First-principles data

* Si, Pt–Se defect pair (Pt_{Si}–Se_{Si}), lowest formation energy configuration for each q: DFT-HSE06 (remark: the spin is unsure) relaxation volume (charge 0) 1.8 Å³, slope of the formation energy with tensile biaxial strain in the (001) plane (charge 0, minimum over orientations) -55 meV/%, slope of the formation energy with tensile biaxial strain in the (001) plane (charge 0, maximum over orientations) 68 meV/%, slope of the formation energy with tensile strain under uniaxial stress along [110] (charge 0, minimum over orientations) -57 meV/%, slope of the formation energy with tensile strain under uniaxial stress along [110] (charge 0, maximum over orientations) 121 meV/%
* gas-phase dissociative ionization e⁻ + GeCl3(NMe2) → GeCl2(NMe2) + Cl⁺ + 2 e⁻: CCSD(T)//ωB97X-D3(BJ) (remark: not checked against measurements) thermochemical threshold energy at 0 K 16.74 eV
* amorphous In-Ga-Zn-O (In:Ga:Zn = 5:1:3), H atom (neighbours Zn at 1.63 Å (which has 3 O), Zn at 1.77 Å (4 O); nearest O at 2.71 and 2.71 Å) at an O vacancy holding one H (charge 0; as H on metal; the missing O was bonded to 2 In and 2 Zn; nearest metals Zn at 2.0 Å, In at 2.1 Å, In at 2.1 Å, Zn at 3.2 Å and Zn at 3.5 Å): LAK on r2SCAN geometries (remark: a learned potential made the glass; it may ionize in a larger cell; this form is never the stable one in HSE06) net s spin on the atom (in its PAW sphere) 0.016 electrons
* CuAl2 (I4/mcm), randomly placed interstitial F atoms, 11.9 per 100 lattice sites, atoms at rest, averaged over directions: LDA + Kubo-Greenwood on PBEsol geometries (remark: not checked against measurements; a cell changed shape, which a film might not allow) residual resistivity 42.3 μΩ cm, residual resistivity per defect concentration 3.6 μΩ cm per % of sites
* rock-salt MgO with 8 Cd for Mg in 16 formula units, one quasi-random cell, stress-free, space group P1, pseudocubic axes a ≤ b ≤ c, single domain at 0 K and fixed strain: DFT (LDA) (remark: not checked against measurements; the gap is narrow, which makes responses unsure; r2SCAN+rVV10 misses the rise in permittivity seen in real (Be,Mg)O films) permittivity between fields of ±1 MV/cm (along c) 23.8, polarization induced by 1 MV/cm (along c, in the stiffer sense) 2.00 μC/cm², energy density stored at 1 MV/cm (along c, in the stiffer sense) 0.99 J/cm³, polarization induced by 1 MV/cm (along c, in the softer sense) 2.03 μC/cm², energy density stored at 1 MV/cm (along c, in the softer sense) 1.01 J/cm³
* WO3 in the amorphous state, one Ar atom, at the limiting aperture of a single model cell, centered 3.4 Å from the closest atom of the undeformed glass, with a nearest contact of 3.40 Å from diffusant Ar to network O: r2SCAN+rVV10 (remark: not checked against measurements; a learned potential made the glass; its cells are open ones, with large voids; one of the path's saddles is unconfirmed, so the barrier may be too low; counted from a lower form of the glass) barrier to diffusion (highest point of the easiest path through the glass, relative to the lowest site) 0.15 eV
* BN (F-43m), C on N's site next to Si on B's site, charge +1, spin 1/2, about C3v symmetry, nucleus: C with 3 B at 1.56 to 1.57 Å and 1 Si at 1.74 Å, part of the defect and with the most spin: PBEsol on HSE06 geometries (remark: probably depends on the cell's size) isotropic ¹³C hyperfine coupling a 39.8 MHz, axial ¹³C hyperfine coupling b (A∥ = a + 2b) 16.3 MHz, net spin on the atom (in its Voronoi cell) 0.149 electrons
* diffusion of the pair of substitutional Cu and a vacancy on Ru sites along the Σ3 (112)[1-10] symmetric tilt grain boundary in CsCl-type RuAl: RPBE (remark: not checked against measurements; a path might leave an antisite behind) migration barrier (along [11-1]) 2.76 eV, migration barrier in the easiest direction minus the bulk's 0.08 eV, migration barrier in the easiest direction minus the bulk's, plus the segregation energy -0.25 eV